Computed values

| Compound | System | Functional | Result |
|---|---|---|---|
| In + Sn system (two neutral atoms in free space) | lowest electronic state found | scalar-relativistic r2SCAN | highest occupied orbital energy (1.4 Å apart) -5.48 eV; highest occupied orbital energy (1.5 Å apart) -5.28 eV; highest occupied orbital energy (1.6 Å apart) -5.11 eV; highest occupied orbital energy (1.8 Å apart) -4.83 eV; highest occupied orbital energy (2 Å apart) -4.57 eV; highest occupied orbital energy (2.2 Å apart) -4.42 eV |
| Ca + Mo system (two neutral atoms in free space) | lowest electronic state found | scalar-relativistic r2SCAN | highest occupied orbital energy (0.25 Å apart) -5.32 eV; highest occupied orbital energy (0.3 Å apart) -5.21 eV; highest occupied orbital energy (0.35 Å apart) -4.67 eV; highest occupied orbital energy (0.4 Å apart) -4.91 eV; highest occupied orbital energy (0.45 Å apart) -5.00 eV; highest occupied orbital energy (0.5 Å apart) -5.54 eV |
| an isolated pair of neutral Ge and As atoms | lowest electronic state found | scalar-relativistic r2SCAN | highest occupied orbital energy (2 Å apart) -6.17 eV |
| Ne + Sn system (two neutral atoms in free space) | lowest electronic state found | scalar-relativistic r2SCAN | highest occupied orbital energy (1.1 Å apart) -4.26 eV; highest occupied orbital energy (1.2 Å apart) -4.09 eV; highest occupied orbital energy (1.3 Å apart) -4.02 eV; highest occupied orbital energy (1.4 Å apart) -3.99 eV; highest occupied orbital energy (1.5 Å apart) -4.00 eV; highest occupied orbital energy (1.6 Å apart) -4.01 eV |